Calculated properties

Crystal & Symmetry & Theory & Elastic modulus C13 [GPa] & Elastic modulus C33 [GPa] & Elastic modulus C44 [GPa] & ν (Hill average) & Longitudinal sound velocity v_l (polycrystalline) [km s⁻¹] & Speed of sound (shear waves, polycrystal) [km s⁻¹] \\
\hline
AgCuAl2Se4 & I-42m & r2SCAN & 55.02 & 86.10 & 29.31 & 0.342 & 4.478 & 2.193 \\